r2SCAN+rVV10 gives bulk rock salt (Fm-3m) MgO (remark: not checked against measurements) a volume per cation of 18.35 Å³.
r2SCAN+rVV10 gives bulk α-PbO2-type (Pbcn) TiO2 (remark: not checked against measurements) a volume per cation of 30.44 Å³.